Simulation summary

[r²SCAN+rVV10//rev-vdW-DF2] BOC(CH3)(CHC(CH3)(O))(ads) on Mo(110) (remark: the same calculation in rev-vdW-DF2 missed its lab check; some starts fell apart, so it may be short-lived): formation energy referenced to gas-phase BH3, H2O, CH4 and H2 = 1.98 eV
[r²SCAN+rVV10] NiAl(110)/FE-ZrO2(001) (Pca2_1)/NiAl(110) junction at zero bias (short circuit), 8 cation planes thick, CsCl-type NiAl strained to fit the film, abrupt single-domain model, polarization counted from cubic fluorite, planes counted from the interface that the polarization points away from (remark: not checked against measurements; the electrode is strained by up to 7.8%; an electrode reconstructed): mean Bader charge per cation in cation plane 1 = 2.61 e, mean Bader charge per cation in cation plane 2 = 2.68 e, mean Bader charge per cation in cation plane 3 = 2.68 e, mean Bader charge per cation in cation plane 4 = 2.68 e, mean Bader charge per cation in cation plane 5 = 2.68 e, mean Bader charge per cation in cation plane 6 = 2.68 e
[rev-vdW-DF2] CHCC(CH)CHC/Ru(10-15) adsorption system: shortest C–Ru bond length between adsorbate and surface = 2.03 Å, maximum C-C bond length within the adsorbate = 1.48 Å, C–H bond distance in the adsorbate = 1.10 Å
[r²SCAN+rVV10] α-cristobalite SiO2(101) slab bearing 4.9 single silanols (≡Si-OH) per square nanometer of surface, gain peak (mostly the antisymmetric C-H stretch of CH3 bonded to N; the lower in wavenumber of 2 such) in the infrared difference spectrum (after less before, reacting groups only, field normal to the surface, 20 cm-1 line width) of the step O-H* + HfCp(NMe2)3 → O-Hf(C5H5)(NMe2)2* + HNMe2, 1.6 nm² cell (remark: not checked against measurements; the product may have lower forms): integrated absorption intensity A gained per cell, as for one IR line of equal height = 43 km/mol
[HSE06 ΔSCF on r²SCAN geometries] monoclinic HfO2, F–F defect pair (FO–FO), charge 0, on the O site with 3 Hf at 2.04 to 2.14 Å, atom: Hf with 5 O at 2.04 to 2.36 Å and 2 F at 2.20 to 2.58 Å, 1.9 Å from the defect (remark: such values missed their lab check, which had only other elements; the frozen core may make Hf's shifts 10 to 20% too large): ΔBE(Hf 4f) vs. defect-free bulk = -0.30 eV
[rev-vdW-DF2] dissociation of adsorbed Ti(CH3)Cl into Ti(CH3)* and Cl* on Si-terminated C54 TiSi2(111) (remark: this method missed its lab check): barrier height from the adsorbed reactant to the transition state = 0.76 eV
[GGA-PBEsol] antipolar o-HfO2 (Pbca) with Ce substituted at 18.8% of the cation sites, stress-free, one quasi-random Hf26Ce6O64 cell: min(apc, bpc, cpc) = 5.089 Å, pseudocubic lattice parameter bpc, with apc ≤ bpc ≤ cpc = 5.127 Å, long-axis lattice parameter of the pseudocubic cell = 5.268 Å
[LAK ΔSCF on r²SCAN geometries] amorphous InGaZnO4, O atom (neighbours Ga at 1.87 Å (which has 4 O), Zn at 1.90 Å (4 O), In at 2.10 Å (5 O)), defect-free, quenched sample 2 (remark: not checked against measurements; a learned potential made the glass): core-electron binding energy shift ΔCEBE of O 1s from the O mean in the defect-free film = -0.07 eV
[rev-vdW-DF2//r²SCAN+rVV10] amorphous Al2O3 with 7.2 OH/nm², reaction O-H* + AlMe3 → O-AlMe2* + CH4 (AlMe3 = trimethylaluminium) at a full inhibitor layer of aniline (bound by aniline + OH* → C6H6N* + H2O; 4.5 per nm²), 1.11 nm² cell (remark: not checked against measurements; one patch of a glass that a learned potential made; the slab has a lower form): ΔETS (vs. separated reactants) = 0.78 eV, transition-state energy relative to the adsorbed state = 1.16 eV, inhibitor-induced shift in transition-state energy (inhibited minus uninhibited surface, each at its best site) = 2.10 eV, adsorbed-product state energy with respect to the isolated reactants = -0.39 eV, overall reaction energy, separated reactants to separated products = -2.02 eV
[ωB97X-D3(BJ)] gaseous SiMe2(nPr), name: dimethyl(propyl)silicon: minimum center–ligand bond length r(Si–C) = 1.882 Å, longest Si–C distance from the central atom to a ligand = 1.889 Å, minimum C-Si-C angle = 109 deg, largest angle subtended at Si by two C atoms = 110 deg
[r²SCAN+rVV10//rev-vdW-DF2] CH2CNH on Ni/Si-terminated NiSi(111) (remark: the same calculation in rev-vdW-DF2 missed its lab check): energy of adsorption (negative = exothermic) = -2.99 eV, E_f [CH4(g)/NH3(g)/H2(g) reference] = 1.79 eV
[LAK on r²SCAN geometries] amorphous InGaZnO_x (In/Ga/Zn molar ratio 1/2/1), O atom (bonded to 1 In and 2 Ga; 3.03 Å from the defect) at an O vacancy (charge 0; the missing O was bonded to 1 In, 2 Ga and 1 Zn; nearest metals Ga at 1.6 Å, In at 1.6 Å, Zn at 1.9 Å, Ga at 3.2 Å and Ga at 3.2 Å) (remark: such values missed their lab check; a learned potential made the glass; includes a lasting rearrangement of the glass): nuclear quadrupole coupling constant C_Q of ¹⁷O = 4.96 MHz
[HSE] 4H-SiC, O–P defect pair (O_i–P_Si), 4H polytype, charge 0, spin 1/2, on the hexagonal site of Si, about Cs symmetry, nucleus: O with 1 C at 1.41 Å and 1 P at 1.59 Å, part of the defect, 1.59 Å from the atom with the most spin (remark: this charge is never the stable one): ¹⁷O principal hyperfine coupling constant (smallest in magnitude) = -65.9 MHz, oxygen-17 hyperfine interaction tensor eigenvalue with the middle absolute value = -66.0 MHz, oxygen-17 hyperfine interaction tensor eigenvalue farthest from zero = -70.4 MHz, core-polarisation term of the isotropic ¹⁷O HFCC = -0.57 MHz
[r²SCAN] W (space group Im-3m), F trapped at a vacancy, F next to 5 W, including the vacancy's formation, F taken from HF with release of H2 (remark: not checked against measurements): solution energy without ZPE correction = 5.05 eV, solution energy E_sol including zero-point energy = 4.98 eV
[DD-r²SCAN] cubic MgO (space group Fm-3m), P on the O site (PO), net spin 0 μB at charge +5 and 1 μB at charge +4 (remark: it has rearranged away from the named sites; one charge is never the lowest (negative U); an unsure charge correction; one vibration describes it poorly; such values missed their lab check): Huang-Rhys parameter for charge state +5, from the relaxed geometry of charge state +4 = 53, 1D effective phonon energy ħΩ, charge +5, +5/+4 CCD = 65 meV, Huang-Rhys parameter for charge state +4, from the relaxed geometry of charge state +5 = 65, 1D effective phonon energy ħΩ, charge +4, +5/+4 CCD = 30 meV
[r²SCAN] one added water molecule (whole or as two hydroxyls) in amorphous In-Zn oxide (In:Zn = 2:1), at a site beside a void where it rests at charge 0 as two hydroxyls, with O bonded to In at 2.19 Å, In at 2.22 Å, In at 2.29 Å, and O bonded to In at 2.14 Å, In at 2.22 Å, In at 2.50 Å (remark: a learned potential made the glass; not checked against measurements, and a related check on crystals missed; one site in one model): energy of the hydroxyl pair with respect to the undissociated molecule = -0.32 eV